Computed values

r2SCAN+rVV10 gives a Hf atom (bonded to 4 N, and to 2 F of the surface) of intact adsorbed Hf(NMe2)4 on fluorinated (1̄11) facet of m-HfO₂ (θ_F = 18.3 nm⁻²) (θ = 0.76 nm⁻²) (remark: the surface is metastable, as it has a lower form; a bond of the surface opens) a shortest Hf-N bond distance of 1.99 angstrom, a max. Hf-N bond distance of 2.35 angstrom, a distance from Hf to the nearest surface F atom of 2.15 angstrom, a Hf-F bond length to surface (max) of 2.49 angstrom and a height h above the top non-H atom of the adsorbate-free slab of 1.6 angstrom.
r2SCAN+rVV10 gives a Hf atom (bonded to 3 N and 5 C, and to O of the surface) of intact adsorbed HfCp(NMe2)3 on bare a-InGaZnO₄ (θ = 0.86 nm⁻²) (remark: one small patch, and a learned potential made the glass) a shortest Hf-N bond distance of 2.08 angstrom, a max. Hf-N bond distance of 2.35 angstrom, a shortest Hf-C bond distance of 2.49 angstrom, a max. Hf-C bond distance of 2.54 angstrom, a Hf–O(surf) bond length of 2.09 angstrom and a height h above the top non-H atom of the adsorbate-free slab of 1.2 angstrom.